HSE06 gives ORa3S5Sr3 (space group Cm, no. 8) (remark: doubtful: it includes the strain energy of another functional's geometry) a mixing energy relative to RaSrS2 and RaSrO2 in the R-3m structure of 60.48 meV atom⁻¹.